Computed values

## monoclinic zirconia, complex of hydrogen at an interstitial site and zirconium-site lanthanum, in its lowest form at each charge
DD-r²SCAN results
remark: not checked against measurements
relaxation volume (charge 0): 17.1 Å³
slope of the formation energy with tensile biaxial strain in the (001) plane (charge 0): -284 meV/%
slope of the formation energy with tensile strain under uniaxial stress along [100] (charge 0): -114 meV/%

## hexagonal gallium nitride, complex of nitrogen-site oxygen and gallium-site cadmium, in its lowest form at each charge
DFT (r2SCAN) results
remark: not checked against measurements
relaxation volume (charge 0): 8.1 Å³
slope of the formation energy with tensile biaxial strain in the (001) plane (charge 0): -156 meV/%
slope of the formation energy with tensile strain under uniaxial stress along [100] (charge 0, minimum over orientations): -53 meV/%
slope of the formation energy with tensile strain under uniaxial stress along [100] (charge 0, maximum over orientations): -52 meV/%